Simulation summary

r²SCAN+rVV10 predicts that a surface Co atom (bonded to H and 9 Co; level with the adsorbate-free surface's top heavy atom; one of 2 alike) beside the adsorbed product of the step B2H6 → H* + B2H5* (B2H6 dissociates at its B-H bond) on Co(0001) (clean surface) (coverage 1.19 per nm²) (remark: the product may have lower forms) has a bond length Co-H of 1.74 Å, a shortest bond length Co-Co of 2.41 Å and a longest bond length Co-Co of 2.48 Å.